Computed values

formula	space group	case	theory	work function φ [eV]	expt.
delta′-NbN (10-10)	-	7.6 Å thin film	GGA-PBE	3.5	NbN (phase not stated): work function = 3.92 eV
trigonal BaSi2	P-3m1	(11-20) surface, 8.2 Å film	r²SCAN	3.1	-